DFT results

* hydroxylated m-ZrO2(-111) at a bridging OH coverage of 4.5 nm⁻², surface Zr atom (bonded to 6 O, and to F of the adsorbate; 1.6 Å below the adsorbate-free surface's top heavy atom) beside intact adsorbed SF6, coverage 0.75 per nm²: PBEsol ΔSCF on r2SCAN+rVV10 geometries (remark: its lab check passed, but had no case like this; less sure for a transition metal in a compound) Zr 3d5/2 chemical shift referenced to the substrate's own Zr 3d5/2 line -0.17 eV